1. SiZnZr (P-62m): DFT-PBEsol electronic DOS in a window of about ±0.2 eV centered on the Fermi energy 0.308 states/eV per atom
2. CNTi2 (R-3m), biaxially strained by -3% in the (0001) plane, cell otherwise fixed: DFT-PBE electronic DOS in a window of about ±0.2 eV centered on the Fermi energy 0.313 states/eV per atom, E_strained − E_unstrained 38.42 meV/atom, average of the two in-plane principal stresses (tension taken as positive) -22.04 GPa
3. VTaGe4 (Pmc21), -1% uniaxial strain along [001]: DFT-r2SCAN distance from tantalum to the furthest atom in its first coordination sphere 2.950 angstrom, average transverse strain 0.284 %
4. ordered In0.5Al0.5N (P3m1), (0001) plane strained biaxially by +1.5%: GW (G₀W₀@PBE) calculated band gap 1.54 eV [measured: In0.5Al0.5N (alloy, wurtzite, P63mc): optical gap 2.56 eV (film, sputtered on sapphire, degenerate n-type 10^20-10^21 cm-3, Burstein-Moss shifted)]
5. Bi2GeTe4 (R-3m), biaxially strained by +2% in the (0001) plane, cell otherwise fixed: rev-vdW-DF2 reciprocal of the direction-averaged inverse hole effective mass 0.124 mₑ
6. Al2As6Ga5Sb (R3m), under 2 GPa pressure: DFT-PBEsol calculated band gap 0.00 eV
7. AgLi3 (Fm-3m), (001) plane strained biaxially by +2.4%: BLYP lowest zone-center optical phonon frequency (negative if imaginary) 157.1 cm^-1
8. SnHf5N8 (R-3m): HSE06@PBE calculated direct band gap 2.769 eV